Simulation summary

PBE+D3(BJ) run on Ag₃BiIn₂O₆ in C2/m, monoclinic (remark: doubtful: it includes the strain energy of another functional's geometry) finished: mixing enthalpy with respect to R-3m AgInO₂ and R-3m AgBiO₂ = -8.063 meV per atom